Computed values

In₃AuCa₂ [Cm] by r²SCAN → density of states within about 0.2 eV of the Fermi energy 0.354 states/eV per atom, direction-averaged Drude plasma frequency 4.002 eV, orientation-averaged ρλ product 22.46 10⁻¹⁶ Ω m²
SnTl₂STe₂ [P3m1] by GGA-PBEsol → density of states within about 0.2 eV of the Fermi energy 0.670 states/eV per atom, elastic stiffness constant C11 55.02 GPa, elastic stiffness constant C12 40.87 GPa, elastic stiffness constant C13 36.95 GPa, elastic stiffness constant C33 50.85 GPa, elastic stiffness constant C44 -1.56 GPa